CsCrSe2 [No. 160]
functional: GGA-PBEsol
magnetic moment: 0.8 μB per atom

Cr2Pd2C(10-11) [No. 166], 9.6 Å thin film
functional: r²SCAN+rVV10
remark: doubtful: the run may have ended in a false, metastable or unconverged electronic or spin state
magnetic moment: 0.9 μB per atom

Ti3Au4 [I4/mmm], (100) surface, 5.0 Å film
functional: GGA-PBEsol
remark: doubtful: the cell isn't fully relaxed
magnetic moment: 0.2 μB per atom

Fe2Pd3Pt3 [Fmmm]
functional: HSE06 hybrid DFT
remark: not the ground state
magnetic moment: 1.2 μB per atom

CaCo2B2N [I4/mmm], (100) surface, 3.4 Å film
functional: GGA-PBEsol
magnetic moment: 0.2 μB per atom

D03 Fe3Ge(110), 4.0 Å thin film
functional: GGA-PBEsol
magnetic moment: 1.7 μB per atom

CrAu8Ag2(001) [No. 2], 7.6 Å thin film
functional: r2SCAN meta-GGA
remark: not the ground state
magnetic moment: 0.4 μB per atom

Co8Sn(101) [No. 139], 9.7 Å thin film
functional: r²SCAN+rVV10
magnetic moment: 1.6 μB per atom

FePt [C2/m], (100) surface, 17.3 Å film
functional: GGA-PBEsol
magnetic moment: 1.6 μB per atom

MnNiCu2(100) [No. 139], 5.3 Å thin film
functional: DFT-LDA
magnetic moment: 1.1 μB per atom

SrMn2F6 [No. 162]
functional: GGA-PBEsol
magnetic moment: 1.1 μB per atom

TbIr2Ge2, (100) film, ca. 8 Å thick, outermost iridium exchanged for rhodium
functional: GGA-PBEsol
magnetic moment: 1.2 μB per atom

Fe3Al2B2 [Cmmm], (110) surface, 8.5 Å film
functional: r2SCAN meta-GGA
magnetic moment: 0.7 μB per atom

FeRhAl2(110) [No. 123], 6.2 Å thin film
functional: r2SCAN meta-GGA
magnetic moment: 0.6 μB per atom

IrCo2Ga [F-43m], (110) surface, 8.2 Å film
functional: vdW-DF
magnetic moment: 0.9 μB per atom

Nb3Fe [No. 123]
functional: r2SCAN meta-GGA
magnetic moment: 0.3 μB per atom

Zr4NiS8(100) [No. 12], 12.5 Å thin film
functional: GGA-PBEsol
magnetic moment: 0.0 μB per atom

ZrCrGe [P-62m], (10-10) surface, 17.5 Å film
functional: HSE06 hybrid DFT
magnetic moment: 0.9 μB per atom

Eu4Zn7CuGa8 [No. 121]
functional: HSE06 hybrid DFT
remark: not the ground state
magnetic moment: 1.4 μB per atom

RbErO2 [No. 166]
functional: HISS
magnetic moment: 0.8 μB per atom

V2MnGeN [No. 140]
functional: r2SCAN meta-GGA
magnetic moment: 0.5 μB per atom

Ti2Co7(001) [No. 69], 5.8 Å thin film
functional: r2SCAN meta-GGA
remark: doubtful
magnetic moment: 1.0 μB per atom

AlB2-type chromium diboride(10-11) [No. 191], 3.9 Å thin film
functional: BLYP+SOC
magnetic moment: 0.2 μB per atom

Mn4FePtNi4(110) [No. 99], 6.1 Å thin film
functional: HSE06 hybrid DFT
magnetic moment: 2.3 μB per atom

RbGdO2 [R-3m], (11-20) surface, 7.0 Å film
functional: HISS
magnetic moment: 1.8 μB per atom

MnCr2TaO8 [No. 65]
functional: GGA-PBEsol
remark: not the ground state
magnetic moment: 0.7 μB per atom

Fe2PtB2 [No. 127]
functional: DFT-LDA
magnetic moment: 0.8 μB per atom

La3Co3Bi(0001) [No. 176], 10.6 Å thin film
functional: HSE06 hybrid DFT
magnetic moment: 0.4 μB per atom

Na3LiMn2Br4Cl4 [No. 6]
functional: SCAN
magnetic moment: 0.7 μB per atom

LaMnFeSi2 [I-4m2], (100) surface, 5.9 Å film
functional: HSEsol
magnetic moment: 1.3 μB per atom

VCr2(001) [No. 139], 12.9 Å thin film
functional: DFT-LDA
magnetic moment: 0.4 μB per atom

Sc2MnFeCGe2 [No. 8]
functional: DFT-LDA
magnetic moment: 0.1 μB per atom